Within hybrid DFT (HSE06), a N atom occupying an O lattice site next to a missing O atom in C-type Y₂O₃ (charge 0, spin 1/2, about C1 symmetry, nucleus: Y with 5 O at 2.18 to 2.27 Å, 4.21 Å from the atom with the most spin) (remark: hardly checked against measurements for such a metal; the orbital term is left out, and may be large; the isotropic part lacks core polarization) is found to have an isotropic ⁸⁹Y hyperfine coupling a of -54.8 MHz and an axial ⁸⁹Y hyperfine coupling b (A∥ = a + 2b) of -5.85 MHz.